Computed values

Formula; Symmetry; Functional; Result; experimental value
α-Li₃BN₂; -; r²SCAN; "density 1.78 g/cm³; energy above competing phases -200 meV/atom; cohesive energy 4.37 eV/atom"; Li3BN2 (α, tetragonal, P42212): density 1.747 g/cm³ (calculated from X-ray cell)
tetragonal Ti₂Cu; I4/mcm; r²SCAN+rVV10; "density 5.74 g/cm³; energy above competing phases 105 meV/atom; cohesive energy 4.66 eV/atom; states at Fermi level 0.94 per eV per atom"; -